Simulation summary

* VN [P-6m2], dissolved Cr, rich limits set by the pure elements or spontaneous vacancies, ignoring other compounds: r2SCAN meta-GGA (remark: this method missed its lab check) activation energy for V-vacancy-mediated diffusion at equilibrium under V-rich conditions, referenced to the most stable site 7.12 eV, equilibrium activation energy Q for diffusion via V vacancies in the N-rich limit, measured from its lowest-energy site 4.41 eV